Computed values

Q: What does r2SCAN meta-GGA give for substitutional copper on the silver site (5-fold site) in Ag6SiSO8 (space group I4_1/amd, No. 141) (substituted fraction x = 1/12)?
A: The lattice constant a is 6.906 Å, the lattice constant c is 17.85 Å, the mean distance from the doped site to its 2 nearest neighbours is 1.880 Å and the change in volume per atom is -1.900 %.

Task: estimate the HSE06 hybrid DFT result for a (11-20) slab of CuLiNaF6 (space group P312, No. 149) (5.0 Å thick layer).
Answer: electron affinity 6.40 eV

Task: estimate the PBEsol+SOC result for substitutional phosphorus on the sulfur site (site 2 of 4) in CeKSiS4 (space group P2_1, No. 4) (dopant: P, 12.5%) (remark: doubtful: the moment doesn't fit the electron count, so bands are partly filled on this k-mesh).
Answer: net spin moment of the cell 0.857 μB, largest spin moment on one atom 0.483 μB and largest orbital moment on one atom, in size 0.542 μB

Task: estimate the r2SCAN+rVV10 result for substitutional cobalt on the platinum site in Zn4AuPtLa2 (space group Amm2, No. 38) (substituted fraction x = 1/4).
Answer: substitution energy 2.45 eV

Q: What does HSE06 hybrid DFT give for the neutral arsenic vacancy (next to 1 Al and 3 In) in Al2In6P5As3 (space group P1, No. 1) (32 atoms per supercell)?
A: The computed widest gap near the Fermi level is 0.866 eV and the computed gap between filled and empty levels is 0.000 eV.

Task: estimate the PBEsol+D3 result for a (100) slab of Zn2CdSeTe2 (space group I-4m2, No. 119) (6.4 Å thick layer).
Answer: computed band gap 1.44 eV

Task: estimate the DFT (PBEsol) result for substitutional vanadium on the niobium site in AlFeMnNb (space group F-43m, No. 216) (substituted fraction x = 1/8).
Answer: substitution energy -0.07 eV

Q: What does PET-OMAD-S (machine-learned potential) give for YRu2BP (space group Cmcm)?
A: The shear modulus (Hill average) is 67.86 GPa, the Young's modulus (Hill average) is 181.8 GPa, the highest zone-centre vibration of the computed cell is 835.6 cm⁻¹, the Poisson's ratio (Hill average) is 0.340, the longitudinal speed of sound in a polycrystal is 6.082 km/s and the transverse speed of sound in a polycrystal is 2.996 km/s.

Q: What does HSE06 hybrid DFT give for W substituting for Mo in Zr6MoAg (space group C2/m) (1 in 4)?
A: The substitution energy is 0.52 eV.

Task: estimate the r2SCAN meta-GGA result for In7Rh5 (space group I4mm, No. 107).
Answer: lattice constant a 8.691 Å and lattice constant c 6.257 Å

Task: estimate the DFT (PBEsol) result for the neutral tantalum vacancy (6-fold site) in WTa2N3 (space group P3, No. 143) (36 atoms per supercell).
Answer: density of states within about 0.4 eV of the Fermi level 0.215 states/eV per atom

Task: estimate the DFT (PBEsol) result for a (110) film of MgRuGa (about 14 Å thick, with In for the outermost Ga).
Answer: work function 4.31 eV

Q: What does TASK give for AlAgSiTe4 (space group I-4, No. 82)?
A: The mean electron effective mass is 0.54 m_e.

Q: What does rMS-RPBEl give for a (001) slab of MoTi2Ge6 (space group C222, No. 21) (20.1 Å thick layer)?
A: The density of states within about 0.2 eV of the Fermi level is 0.569 states/eV per atom.

Task: estimate the r2SCAN meta-GGA result for a (100) slab of PdLa3 (space group Pnma, No. 62) (3.6 Å thick layer).
Answer: density of states within about 0.2 eV of the Fermi level 2.103 states/eV per atom

Task: estimate the HSE06 hybrid DFT result for Ga substituting for Cu (site 2 of 2) in famatinite Cu3SbS4 (space group I-42m) (1 in 12).
Answer: density of states within about 0.4 eV of the Fermi level 0.228 states/eV per atom